We ran PBE+U on Co1 Ir3 O6 [Cmmm, no. 65] and found that its net spin moment is 0.26 Bohr magnetons per atom.
When Ba2 La1 O6 Ru1 [R-3, no. 148] is calculated with WC, the net spin moment is 0.30 Bohr magnetons per atom.
When C14 Laves phase NbFe2 [P63/mmc] (-4.5% biaxial strain in the (0001) plane) is calculated with DFT-PBEsol (remark: doubtful), the V/N is 11.8 Å^3/atom.
We ran DFT (LDA) on CoNiAl4 [R-3m] and found that its V/N is 14.4 Å^3/atom.
We ran MACE-MPA-0 (machine-learned potential) on In1 O6 Sr2 V1 [Fm-3m, no. 225] (+2.25% shear strain between [110] and [001]) and found that its strain energy is 1.239 meV per atom and its shear stress τ is 1.354 GPa.
We ran PET-OMat-S (machine-learned potential) on C15 CaPd2 [Fd-3m, no. 227] and found that its E_form is -0.71 eV atom⁻¹.
When LaAgO2 [P63/mmc] (at 10 GPa) is calculated with HSE06@PBE, the computed direct gap Eg,dir is 4.272 eV.
When AgAlO2 [Pna21] (+2.4% biaxial strain in the (010) plane) is calculated with DFT-PBEsol (remark: doubtful), the static dielectric constant is 10.2.
We ran HSE06@PBE on GaBPSb [P3m1] and found that its computed direct gap Eg,dir is 1.609 eV.
When Fe3 O5 [Amm2, no. 38] is calculated with DFT-PBE, the spin polarization near the Fermi level is -37.30 % and the largest atomic spin magnetic moment is 3.462 μ_B.
We ran DFT-r2SCAN on a 2D form of Re1 S3 Se3 W2 (remark: doubtful) and found that its vacuum work function is 4.22 eV.
When B4 N3 P1 [P-6m2, no. 187] is calculated with PBE+D3(BJ), the computed band-gap energy is 0.27 eV.